First-principles data

Formula; Space group; System; Method; Remark; Result; experimental value
TiMnRuAl; F-43m; (110)-oriented surface, film 4.2 angstroms in thickness; PBEsol; doubtful; work function Φ 4.48 eV; -
MnIr3; P63/mmc; -; r²SCAN; not the ground state; atomic volume 13.9 Å³/atom; -
ZrNb2P; Cmcm; neutral antisite phosphorus on the niobium sublattice, supercell of 24 atoms; r²SCAN; -; "mean outward relaxation of the nearest neighbours around the defect -0.032 Å; largest host-atom relaxation distance 0.274 Å"; -
Ba2SrMg3O6; C2; -; r²SCAN; -; θ_D^el 403.9 K; -
Cs4SSe; R-3m; nitrogen-for-sulfur substitution, 1 out of 4; LDA; doubtful; computed largest spacing between adjacent energy levels near the Fermi level 0.620 eV; -
wurtzite CdS; P63mc; -; HSE06; -; "lattice parameter along the a axis 4.177 Å; length of lattice vector c 6.785 Å; crystallographic density D_x 4.681 g/cm^3; mean nearest-neighbor separation 2.552 Å; avg. distance from S to its 4 NNs 2.553 Å"; a = 4.14, c = 6.71 Å (hexagonal), density = 4.8 g/cm³ (Ag-activated scintillator)
Sr2VN3; C2/c; (001)-oriented surface, film 18.3 angstroms in thickness; PET-OMAD-S (machine-learned potential); -; surface energy per unit area 1.00 J/m²; -
cubic CdSe; F-43m; -; PBEsol; -; orientationally averaged effective hole mass (harmonic average) 0.133 mₑ; CdSe (P63mc): hole mass = 0.6 m_e